First-principles data

- Ti-Sn compound Ti₂Sn (Pnma): PBEsol E_f -0.41 eV per atom